| compound | case | method | distance between the Mo-Mo neighbours that the load stretches most (at 0% strain) [Å] | radius of the largest void, to the nearest nucleus (at 0% strain) [Å] |
|---|---|---|---|---|
| the Σ3 (110) twist grain boundary in bcc Mo | pulled along its normal at 0 K with the lateral lattice held, 39-site bicrystal 2.7 Å across at its narrowest with boundaries 15 Å apart, 450 eV cutoff, strain counted from the clean bicrystal's length | DFT-r2SCAN | 2.70 | 1.9 |